DFT results

According to ωB97M-V//r²SCAN+rVV10, SiHMe3 adsorbed on Si(111), with one CH3 on each top Si atom (molecular adsorption, coverage 0.87 nm⁻²) (remark: not checked against measurements) has an adsorption energy, defined as E(adsorbate/surface) − E(surface) − E(free adsorbate) of -0.31 eV. At the RPBE//rev-vdW-DF2 level, CH3 adsorbed on Ru(10-15) precovered with 2,3-dimethylbutadiene at 1.2 molecules per nm² (1.69 nm² cell, dmbd: 2,3-dimethylbutadiene) (remark: the same calculation in rev-vdW-DF2 missed its lab check on clean surfaces) shows an energy of adsorption (negative = exothermic) of -2.09 eV. At the rev-vdW-DF2 level, N2O(ads) on Rh(111) at a preadsorbed hfac coverage of 1.3 nm⁻² (1.57 nm² cell, hfac: hexafluoroacetylacetonate) (remark: this method missed its lab check on clean surfaces) shows an energy of adsorption (negative = exothermic) of -0.49 eV. At the optB88-vdW//rev-vdW-DF2 level, Ru/Si-terminated CsCl-type RuSi(110) precovered with 14.4 Si per nm², with SiH4 adsorbed (lateral cell area: 0.97 nm²) (remark: the same calculation in rev-vdW-DF2 missed its lab check on clean surfaces) shows an energy of adsorption (negative = exothermic) of -0.27 eV. At the r²SCAN+rVV10 level, MoF6 on an aminated monoclinic HfO2(001) slab with 3.8 bridging NH2 and 3.8 bridging OH per nm² (molecular adsorption, coverage 0.95 nm⁻²) (remark: not checked against measurements; the surface is metastable, as it has a lower form; at best metastable, as a reacted form is lower in r2SCAN+rVV10) shows an adsorption energy, defined as E(adsorbate/surface) − E(surface) − E(free adsorbate) of -1.45 eV. At the HSE06-D3//r²SCAN+rVV10 level, O2 on (111)-oriented diamond with a single hydrogen atom bonded to every surface carbon (molecular adsorption, coverage 1.14 nm⁻²) (remark: not checked against measurements; the gap nearly closes, so it's sensitive to the cell and method) shows an adsorption energy, defined as E(adsorbate/surface) − E(surface) − E(free adsorbate) of -0.08 eV. At the r²SCAN+rVV10 level, SiMe3(NHSiMe3) adsorbed on bare TiN(111), ending in Ti (molecular adsorption, coverage 0.68 nm⁻²) (remark: this method missed its lab check; the slab's magnetism is unchecked; the slab's magnetism is probably much exaggerated; at best metastable, as a reacted form is lower in r2SCAN+rVV10) shows an adsorption energy, defined as E(adsorbate/surface) − E(surface) − E(free adsorbate) of -1.14 eV. At the optB88-vdW//rev-vdW-DF2 level, an adsorbed I atom on the Si-terminated NbSi2(10-12) surface precovered with 16.3 F atoms/nm² (lateral cell area: 1.53 nm²) (remark: the same calculation in rev-vdW-DF2 missed its lab check on clean surfaces; the surface itself rearranges; the layer rearranges into a higher form than its reference, and a lower one may exist; the layer has a lower arrangement that the search missed; may include a further rebuilding of the surface) shows an energy of adsorption (negative = exothermic) of -1.64 eV and a change in adsorption energy relative to the clean surface (positive = weaker binding) of 1.13 eV. According to RPBE//rev-vdW-DF2, AlH2(hfac) adsorbed on Al/Cu-terminated η2-CuAl(001) (axes b < c < a) (hfac: hexafluoroacetylacetonate) (remark: the same calculation in rev-vdW-DF2 missed its lab check) has an energy of adsorption (negative = exothermic) of -1.63 eV and a ΔE_form, energy zero set by solid Al and H2O, CH4, HF and H2 gases of 8.87 eV. According to RPBE//rev-vdW-DF2, adsorbed SiH3CH3 on tetragonal MoSi2(112) (Si termination, 8.1 Cl/nm² preadsorbed) (lateral cell area: 1.24 nm²) (remark: the same calculation in rev-vdW-DF2 missed its lab check on clean surfaces; the surface itself rearranges; the layer has a lower arrangement that the search missed; may include a further rebuilding of the surface) has an energy of adsorption (negative = exothermic) of 0.31 eV and a change in adsorption energy relative to the clean surface (positive = weaker binding) of 0.17 eV. At the RPBE//rev-vdW-DF2 level, CH3 on CH2CHCH2-covered, Si-terminated NiSi2(111) (CH2CHCH2 coverage 5.2 nm⁻²) (lateral cell area: 1.15 nm²) (remark: the same calculation in rev-vdW-DF2 missed its lab check on clean surfaces; the surface itself rearranges; the layer has a lower arrangement that the search missed; the search may have missed a lower arrangement of the layer) shows an energy of adsorption (negative = exothermic) of -1.67 eV and a change in adsorption energy relative to the clean surface (positive = weaker binding) of 0.62 eV. At the RPBE//rev-vdW-DF2 level, SiH3N(CH3)2 adsorbed on Si-terminated C54-TiSi2(111) precovered with 3.9 (Cp) per nm² (lateral cell area: 1.82 nm²) (remark: the same calculation in rev-vdW-DF2 missed its lab check on clean surfaces; it may split as it lands; the layer has a lower arrangement that the search missed) shows an energy of adsorption (negative = exothermic) of 0.20 eV.